First-principles data

LAK gives AlGaScInO6 (Cm) (remark: doubtful: it includes the strain energy of another functional's geometry) a mixing energy relative to InGa2AlO6 and InSc2AlO6 in the Cm structure of -69.12 meV/atom.